{"compound": "SiO2 (amorphous, surface OH: 4.1 nm⁻²)", "system": "band of the rock of CH3 bonded to Si (mixed with the antisymmetric Si-C stretch of CH3 bonded to Si; the 3rd highest in wavenumber of 3 such; one mode per cell) at the reacting site after the step O-H* + SiMe3Cl → O-SiMe2Cl* + CH4, 1.5 nm² surface cell", "method": "rev-vdW-DF2", "remark": "not checked against measurements; one small patch, and a learned potential made the glass; the product may have lower forms", "infrared intensity I⊥ (per cell, field perpendicular to the surface plane) [km/mol]": 0.0}
{"compound": "melt-quenched amorphous InGaZnO4 (quench rate 3 K/ps)", "system": "O atom (bonded to 2 Ga and 1 Zn; 3.98 Å from the defect) at interstitial H (charge -1; as H on metal; nearest metals Ga at 1.7 Å, Zn at 1.9 Å, Ga at 2.4 Å, Ga at 2.6 Å and Ga at 3.2 Å)", "method": "HSE06 on r2SCAN geometries", "remark": "such values missed their lab check; a learned potential made the glass; usually not the lowest form at this charge", "C_Q (e²qQ/h) of ¹⁷O [MHz]": 5.00}